Simulation summary

We ran DFT-r2SCAN on Ba$_{2}$InIrO$_{6}$(001) (space group C2/m, no. 12) (outermost layer a half-occupied layer of In, subsurface BaO, from the bulk band edges) and found that its E$_{vac}$ − E$_{VBM}$ is 4.15 eV.
When the (10-12) surface of Ba3O2S (space group P-3m1) (ending in Ba over O, from the bulk band edges) is calculated with DFT-HSE06, the E$_{vac}$ − E$_{VBM}$ is 4.24 eV.
We ran DFT-HSE06 on Sn$_{2}$OF$_{2}$(110) (space group C2/m, no. 12) (outermost layer F, subsurface Sn, from the bulk band edges) and found that its E$_{vac}$ − E$_{VBM}$ is 5.64 eV.
We ran DFT-r2SCAN on KAu(SO$_{4}$)$_{2}$(110) (space group C2/c, no. 15) (outermost layer K, subsurface 2 O, from the bulk band edges) and found that its E$_{vac}$ − E$_{VBM}$ is 6.89 eV.
When the (001) surface of HgWO4 (space group C2/c) (ending in half a plane of Hg over 2 O, from the bulk band edges) is calculated with DFT-r2SCAN, the E$_{vac}$ − E$_{VBM}$ is 7.38 eV.
When A-site-ordered perovskite LaCu$_{3}$Fe$_{4}$O$_{12}$(100) (outermost layer a half-occupied layer of Fe, subsurface 2 O, from the bulk band edges) is calculated with r2SCAN+U, the E$_{vac}$ − E$_{VBM}$ is 6.52 eV.
When the (001) surface of Ag2CdSiSe2S2 (space group C2) (ending in half a plane of Cd over Se, from the bulk band edges) is calculated with DFT-r2SCAN, the E$_{vac}$ − E$_{VBM}$ is 5.56 eV.
When TaNbO$_{4}$(001) (space group C2/m, no. 12) (outermost layer O, subsurface Ta, from the bulk band edges) is calculated with DFT-HSE06, the E$_{vac}$ − E$_{VBM}$ is 5.72 eV.
When SrBi$_{2}$O$_{4}$(100) (space group C2/m, no. 12) (outermost layer Bi, subsurface 2 O, from the bulk band edges) is calculated with r2SCAN+rVV10, the E$_{vac}$ − E$_{VBM}$ is 4.81 eV.
We ran DFT-HSE06 on the (10-2) surface of CuTi2O2(PO4)2 (space group P21/c) (ending in O over O and Ti, from the bulk band edges) and found that its E$_{vac}$ − E$_{VBM}$ is 8.48 eV.
When the (10-10) surface of CdZn4S5 (space group P3m1) (ending in Zn5S5 over Cd2Zn3S5, from the bulk band edges) is calculated with DFT-r2SCAN, the E$_{vac}$ − E$_{VBM}$ is 6.12 eV.
We ran DFT-HSE06 on Cs$_{2}$PoI$_{6}$(111) (space group Fm-3m, no. 225) (outermost layer CsI$_{3}$, subsurface Po, from the bulk band edges) and found that its E$_{vac}$ − E$_{VBM}$ is 6.32 eV.
When the (210) surface of KH (space group Fm-3m) (ending in half a plane of KH over KH, from the bulk band edges) is calculated with DFT-HSE06, the E$_{vac}$ − E$_{VBM}$ is 4.59 eV.
We ran DFT-r2SCAN on BaTeF$_{6}$(100) (space group Fdd2, no. 43) (outermost layer F, subsurface F and Ba, from the bulk band edges) and found that its E$_{vac}$ − E$_{VBM}$ is 7.84 eV.
When fergusonite gadolinium niobate(11-1) (outermost layer O, subsurface Gd, from the bulk band edges) is calculated with DFT-r2SCAN, the E$_{vac}$ − E$_{VBM}$ is 5.85 eV.
When the (100) surface of BaGa2O3S (space group Imm2) (ending in Ba2O2 over Ga2S, from the bulk band edges) is calculated with DFT-r2SCAN, the E$_{vac}$ − E$_{VBM}$ is 4.63 eV.
We ran DFT-HSE06 on AgMgF$_{3}$(01-12) (space group R-3c, no. 167) (outermost layer AgF, subsurface F, from the bulk band edges) and found that its E$_{vac}$ − E$_{VBM}$ is 7.53 eV.
When BaCu$_{2}$SnSeS$_{3}$(010) (space group P1, no. 1) (outermost layer a half-occupied layer of Ba, subsurface S, from the bulk band edges) is calculated with DFT-HSE06, the E$_{vac}$ − E$_{VBM}$ is 4.06 eV.
When a (001)-oriented surface of La$_{2}$ZnTiO$_{6}$ (lanthanum zinc titanate) (space group P2$_{1}$/c, no. 14) (outermost layer a half-occupied layer of La$_{2}$O$_{2}$, subsurface 2 O, ZnTi, 2 O and La$_{2}$O$_{2}$, from the bulk band edges) is calculated with DFT-r2SCAN, the E$_{vac}$ − E$_{VBM}$ is 5.20 eV.
We ran DFT-HSE06 on Sr$_{2}$Zn$_{2}$Sb$_{2}$O(0001) (space group P6$_{3}$/mmc, no. 194) (outermost layer SrO, subsurface Zn, from the bulk band edges) and found that its E$_{vac}$ − E$_{VBM}$ is 2.17 eV.
When a (001)-oriented surface of RbH$_{2}$PO$_{2}$ (rubidium hypophosphite) (space group Pnma, no. 62) (outermost layer 2 H, subsurface Rb, from the bulk band edges) is calculated with DFT-r2SCAN, the E$_{vac}$ − E$_{VBM}$ is 5.88 eV.
When La$_{2}$CuS$_{4}$(11-1) (space group P2$_{1}$/c, no. 14) (outermost layer S, subsurface Cu (out of CuS), S (out of CuS), S, La, S, La and S, from the bulk band edges) is calculated with DFT-HSE06, the E$_{vac}$ − E$_{VBM}$ is 5.42 eV.
We ran r2SCAN+rVV10 on the (101) surface of Cu2CdSnTe4 (space group I-42m) (ending in half a plane of Cd over Te, from the bulk band edges) and found that its E$_{vac}$ − E$_{VBM}$ is 4.83 eV.
When the (100) surface of AgTiO(AsO4) (space group C2/c) (ending in O over O and AgTiOAs, from the bulk band edges) is calculated with DFT-r2SCAN, the E$_{vac}$ − E$_{VBM}$ is 6.53 eV.
When the (110) surface of Zn3Sb4O6F6 (space group I-43m) (ending in Sb over O2F (out of O2F2) and ZnSb2O2, from the bulk band edges) is calculated with DFT-r2SCAN, the E$_{vac}$ − E$_{VBM}$ is 6.38 eV.
We ran DFT-HSE06 on the (10-10) surface of K2Mg2Si2O7 (space group P-31m) (ending in KMg over 2 O, from the bulk band edges) and found that its E$_{vac}$ − E$_{VBM}$ is 5.30 eV.
We ran r2SCAN+U on MnSc$_{2}$TeO$_{8}$(021) (space group Cmmm, no. 65) (outermost layer a half-occupied layer of TeO$_{2}$, subsurface O, from the bulk band edges) and found that its E$_{vac}$ − E$_{VBM}$ is 6.08 eV.
When KNa$_{2}$FeO$_{3}$(100) (space group Pnma, no. 62) (outermost layer a half-occupied layer of Na$_{4}$O$_{2}$, subsurface KFeO, from the bulk band edges) is calculated with DFT-HSE06, the E$_{vac}$ − E$_{VBM}$ is 4.10 eV.
We ran r2SCAN+rVV10 on the (001) surface of Zn(N3)2 (space group P21/c) (ending in N over N, N (out of 3 N), N, 2 N (out of 3 N), Zn and N, from the bulk band edges) and found that its E$_{vac}$ − E$_{VBM}$ is 7.36 eV.
When Mg$_{5}$CrS$_{6}$(111) (space group C2/m, no. 12) (outermost layer Mg$_{2}$S$_{2}$, subsurface MgCrS$_{2}$, from the bulk band edges) is calculated with DFT-r2SCAN, the E$_{vac}$ − E$_{VBM}$ is 3.65 eV.
We ran DFT-r2SCAN on zeta-niobium pentoxide(100) (outermost layer O, subsurface Nb, from the bulk band edges) and found that its E$_{vac}$ − E$_{VBM}$ is 7.92 eV. Experiment gives Nb2O5 (phase not stated) an ionisation energy of 7.79 eV.
When the (100) surface of CuAu-ordered GaAlN2 (space group P-4m2) (ending in GaN over AlN, from the bulk band edges) is calculated with DFT-r2SCAN, the E$_{vac}$ − E$_{VBM}$ is 6.36 eV.